With r2SCAN+rVV10, we obtain for N-covered Ru(10-10) at a coverage of 4.4 N atoms/nm², starting from the clean surface (lateral cell area of 0.92 nm²) (remark: from a provisional projection; r2SCAN+rVV10's magnetism here may be an artefact) an average back-bond ICOHP to Ru before surface modification (bonds that stay intact, surface Ru that receives 1 added N) of -1.61 eV and a bond-averaged ICOHP for intact back bonds from surface Ru with 1 added N to neighboring Ru, after modification of -1.43 eV.